Compound	Case	Functional	Remark	+1/0 trap level above the valence band edge of 4H-SiC [eV]
P on C's site with added H near the interface of SiO2 on 4H-SiC(11-20)	2.1 Å into the 4H-SiC from interface 1	HSE06	one site in one model; a metastable level; its depth differs with its charge; this method missed its lab check	0.79